GGA-PBEsol gives YSeO3F [P21/m] a theoretical energy gap of 3.8 eV.
HSE predicts that trigonal Ta5W4 [P-3m1, no. 164] has a theoretical energy gap of 0.0 eV.
HSE gives tetragonal Ba2CuAgC [P4/mmm, no. 123] a theoretical energy gap of 0.0 eV.
BLYP gives cubic PdPtSi [F-43m, no. 216] a theoretical energy gap of 0.0 eV.
SCAN+rVV10 predicts that cubic MgYPd2 [Fm-3m, no. 225] has a theoretical energy gap of 0.0 eV.
r²SCAN predicts that tetragonal AlRh [I41/amd, no. 141] (same cell size and shape as AlCu) has a theoretical energy gap of 0.0 eV.
HISS gives tetragonal CaPd2PSi [I4mm, no. 107] (same cell size and shape as CaPd2PAs) a theoretical energy gap of 0.0 eV.
HSE predicts that monoclinic ordered Ba0.75Sr0.25AgP0.5As0.5 [Cm, no. 8] has a theoretical energy gap of 0.8 eV.
GGA-PBEsol gives Ba2Cd2P2O [I4/mmm] (on the lattice of Ba2Sr2P2O) a theoretical energy gap of 0.0 eV.
GGA-PBEsol gives orthorhombic ThSeF2 [Pmmn, no. 59] a theoretical energy gap of 2.0 eV.
optB86b-vdW gives triclinic NbS2IBr [P-1, no. 2] (same cell size and shape as NbSe2IBr) a theoretical energy gap of 1.3 eV.
GGA-PBEsol gives monoclinic Hf4NbWAl6 [C2/m, no. 12] a theoretical energy gap of 0.0 eV.